According to GGA-PBE, rhombohedral Ti2NbHf2C5 in R3m, No. 160 (+1.5% biaxial strain in the (0001) plane) has a strain perpendicular to the (0001) plane of -0.816 %.
According to GGA-PBE, hexagonal NiMnP in P-62m, No. 189 (-1.6% biaxial strain in the (0001) plane) has a strain perpendicular to the (0001) plane of 1.604 %.